Simulation summary

Task: estimate the PBEsol ΔSCF on r2SCAN geometries result for hydrogen at an interstitial site paired with germanium substituting for silicon in α-quartz silica [P3$_{2}$21] (charge +1, atom: Ge with 4 O at 1.70 to 1.89 Å, part of the defect) (remark: such values missed their lab check).
Answer: Ge 2p core-level binding energy shift relative to substitutional Ge on the Si site in charge state 0 1.61 eV